First-principles data

PET-OMAD-S (machine-learned potential) run on TiSnS4 (space group I-4), uniaxial [001] strain of +3% finished: average volume per atom = 25.6 Å³/atom
DFT (r2SCAN) run on TaNbSb2 (space group Imm2) (remark: without LO-TO splitting) finished: top zone-centre optical mode = 228 cm-1